According to r²SCAN, hexagonal ScBe<sub>5</sub> (P6/mmm) has an E<sub>form</sub> of -0.21 eV per atom. At the r2SCAN+rVV10 level, monoclinic NaCSO<sub>3</sub>Cl<sub>3</sub>·H<sub>2</sub>O (P2<sub>1</sub>/c) shows an E<sub>form</sub> of -1.09 eV per atom.